Calculated properties

DFT-r2SCAN run on burnt lime finished: ρ = 3.38 g cm⁻³, signed distance to the hull of all other phases (positive above) = -965 meV per atom, energy of cohesion = 5.68 eV atom⁻¹; vs measured: density 3.34 g/cm³ (cubic, 298 K), cohesive energy 254.7 kcal/mol (experimental atomization energy per formula unit)
linear response in PBEsol run on Sc2NbMoC4 in R-3m finished: electron-phonon interaction constant λ = 0.84